single Mo adatom on Mg-substituted Cu(100) (Mg in 1/4 of the top layer) | transition-state theory on r²SCAN+rVV10 (remark: not checked against measurements; the adatom is metastable, as it's lower once it enters or rearranges the surface; the added element's arrangement is assumed; the prefactor is assumed, and may be tenfold off) | adatom-surface atom exchange rate per path at 25 °C 1.1 s⁻¹ | adatom-surface atom exchange rate per path at 100 °C 340 s⁻¹ | adatom-surface atom exchange rate per path at 250 °C 240000 s⁻¹ | adatom-surface atom exchange rate per path at 400 °C 9.1e+06 s⁻¹